Simulation summary

Crystal & Case & Theory & Remark & Result \\
\hline
SiO2(101) (α-cristobalite, single SiOH: 4.9 nm⁻²) & O atom (in C4H12NO3Si; bonded to O and Si) of the adsorbed product of the step O-SiH2(NHtBu)* + O3 → O-SiH(NHtBu)(OOOH)* (earlier: SiH2(NHtBu)2 binds at O-H and loses NHtBu as tBuNH2), coverage 0.61 per nm² & PBEsol ΔSCF on r2SCAN+rVV10 geometries & not checked against measurements; the product may have lower forms; less sure, as electrons probably drifted into a level that the hole pulls down & core-level O 1s binding-energy shift (relative to O bonded to O in gaseous O3) -3.01 eV \\
In-Ga-Zn oxide (amorphous, 1:3:2 metal atomic ratio) & O atom (of a hydroxyl; neighbours Ga at 1.95 Å (which has 5 O), Ga at 1.99 Å (5 O); H at 0.974 Å; 0.97 Å from the defect) at interstitial H (charge +1; as a hydroxyl; nearest metals Ga at 2.5 Å, Ga at 2.5 Å, Ga at 3.3 Å, Zn at 3.4 Å and Ga at 3.5 Å) & HSE06 ΔSCF on r2SCAN geometries & a learned potential made the glass; without the cell's charged background, about 0.2 eV higher per unit of positive charge & core-level O 1s binding-energy shift (relative to its element's mean in the defect-free film) 2.18 eV \\